DFT results

1. Ta2VNbO10 (Amm2): HSE06 (remark: doubtful: it includes the strain energy of another functional's geometry) ΔH_mix relative to Ta3NbO10 (Amm2) and V3NbO10 (Amm2) 21.96 meV/atom
2. TaV2NbO10 (Amm2, orthorhombic): WC (remark: doubtful: the cell and its end members may not have kept one structure) ΔH_mix relative to Ta3NbO10 (Amm2) and V3NbO10 (Amm2) 11.37 meV/atom